amorphous phase of In-Ga-Zn-O with 2:1:2 cation stoichiometry, mean spectrum of 8 random O atoms, pristine, quenched model 3, 1 eV broadening, energies calibrated against the measured ZnO peak / r2SCAN with a full core hole (remark: such values missed their lab check; a learned potential made the glass) / O K-edge XANES onset energy at σ = 0.25 Mb 531.94 eV / center of mass of the O K-edge XAS spectrum between 528 and 548 eV 538.55 eV / energy of the sole O K-edge XANES peak 534.9 eV
glassy InGaZnO4, O atom (neighbours Zn at 1.88 Å (which has 3 O), Zn at 1.98 Å (4 O), Zn at 2.05 Å (4 O), Zn at 2.12 Å (4 O); 2.34 Å from the defect) at an O vacancy (charge +2; the missing O was bonded to 2 In and 2 Zn; nearest metals Zn at 2.2 Å, In at 2.3 Å, In at 2.4 Å, Zn at 2.5 Å and Zn at 3.4 Å), convolved with a 1 eV broadening function, energies calibrated on the observed peak of ZnO / r2SCAN with half a core hole (remark: such values missed their lab check; a learned potential made the glass) / O K-edge XANES onset energy at σ = 0.25 Mb 531.42 eV / center of mass of the O K-edge XAS spectrum between 528 and 548 eV 538.57 eV / O K-edge XAS peak position (1st of 3 peaks) 534.5 eV / energy of the 2nd of 3 peaks in the O K-edge XANES 536.9 eV / energy of the 3rd of 3 peaks in the O K-edge XAS spectrum 542.2 eV
amorphous In-Ga-Zn oxide (In:Ga:Zn = 3:1:2), O atom (of a hydroxyl; neighbours Zn at 2.01 Å (which has 6 O), In at 2.18 Å (5 O), In at 2.36 Å (6 O); H at 0.967 Å; 0.97 Å from the defect) at interstitial H (charge +1; as a hydroxyl; nearest metals Zn at 2.4 Å, In at 2.5 Å, Ga at 2.6 Å, Ga at 2.9 Å and In at 2.9 Å), 1 eV broadening, energy scale calibrated to ZnO's measured peak / r2SCAN with a full core hole (remark: such values missed their lab check; a learned potential made the glass; includes a lasting rearrangement of the glass) / O K-edge XANES onset energy at σ = 0.25 Mb 533.30 eV / center of mass of the O K-edge XAS spectrum between 528 and 548 eV 539.26 eV / O K-edge XAS peak position (1st of 2 peaks) 534.7 eV / energy of the 2nd of 2 peaks in the O K-edge XANES 539.6 eV
amorphous phase of In-Ga-Zn-O with 5:1:6 cation stoichiometry, O atom (neighbours Ga at 1.91 Å (which has 3 O), Zn at 1.96 Å (4 O), Zn at 2.02 Å (4 O), Zn at 2.05 Å (4 O); 2.48 Å from the defect) at an O vacancy (charge 0; the missing O was bonded to 1 In, 1 Ga and 2 Zn; nearest metals Ga at 1.5 Å, In at 2.0 Å, Zn at 2.1 Å, Zn at 2.8 Å and Zn at 2.9 Å), convolved with a 1 eV broadening function, energies calibrated on the observed peak of ZnO / r2SCAN with half a core hole (remark: such values missed their lab check; a learned potential made the glass) / O K-edge XANES onset energy at σ = 0.25 Mb 532.40 eV / center of mass of the O K-edge XAS spectrum between 528 and 548 eV 538.78 eV / O K-edge XAS peak position (1st of 2 peaks) 536.3 eV / energy of the 2nd of 2 peaks in the O K-edge XANES 543.7 eV
amorphous In-Zn mixed oxide with a molar In-to-Zn ratio of 1:1, O atom (neighbours Zn at 1.91 Å (which has 4 O), Zn at 2.02 Å (5 O), Zn at 2.06 Å (4 O), In at 2.23 Å (6 O)), pristine, quenched model 4, 1 eV broadening, energies calibrated against the measured ZnO peak / r2SCAN with a full core hole (remark: such values missed their lab check; a learned potential made the glass) / O K-edge XANES onset energy at σ = 0.25 Mb 531.73 eV / center of mass of the O K-edge XAS spectrum between 528 and 548 eV 538.51 eV / O K-edge XAS peak position (1st of 2 peaks) 534.7 eV / energy of the 2nd of 2 peaks in the O K-edge XANES 543.8 eV
amorphous phase of In-Ga-Zn-O with 1:1:2 cation stoichiometry, O atom (neighbours Ga at 1.87 Å (which has 4 O), Zn at 2.01 Å (4 O), Ga at 2.15 Å (5 O), In at 2.22 Å (5 O)), pristine, quenched model 3, 1 eV broadening, energies calibrated against the measured ZnO peak / LAK with a full core hole on r2SCAN geometries (remark: such values missed their lab check; a learned potential made the glass) / O K-edge XANES onset energy at σ = 0.25 Mb 532.34 eV / center of mass of the O K-edge XAS spectrum between 528 and 548 eV 538.61 eV / O K-edge XAS peak position (1st of 3 peaks) 534.3 eV / energy of the 2nd of 3 peaks in the O K-edge XANES 536.2 eV / energy of the 3rd of 3 peaks in the O K-edge XAS spectrum 538.1 eV
amorphous phase of In-Ga-Zn-O with 5:1:3 cation stoichiometry, O atom (neighbours In at 2.03 Å (which has 6 O), In at 2.08 Å (6 O), Zn at 2.11 Å (5 O), In at 2.27 Å (6 O)), pristine, quenched model 2, 1 eV broadening, energies calibrated against the measured ZnO peak / r2SCAN with a full core hole (remark: such values missed their lab check; a learned potential made the glass) / O K-edge XANES onset energy at σ = 0.25 Mb 531.57 eV / center of mass of the O K-edge XAS spectrum between 528 and 548 eV 538.52 eV / O K-edge XAS peak position (1st of 4 peaks) 533.2 eV / energy of the 2nd of 4 peaks in the O K-edge XANES 535.9 eV / energy of the 3rd of 4 peaks in the O K-edge XAS spectrum 539.5 eV / O K-edge NEXAFS peak position (4th of 4) 542.4 eV
glassy In2O3, O atom (neighbours In at 2.07 Å (which has 6 O), In at 2.10 Å (6 O), In at 2.17 Å (6 O)), pristine, quenched model 4, 1 eV broadening, energies calibrated against the measured ZnO peak / LAK with a full core hole on r2SCAN geometries (remark: such values missed their lab check; a learned potential made the glass) / O K-edge XANES onset energy at σ = 0.25 Mb 531.28 eV / center of mass of the O K-edge XAS spectrum between 528 and 548 eV 538.25 eV / O K-edge XAS peak position (1st of 3 peaks) 533.1 eV / energy of the 2nd of 3 peaks in the O K-edge XANES 537.8 eV / energy of the 3rd of 3 peaks in the O K-edge XAS spectrum 545.0 eV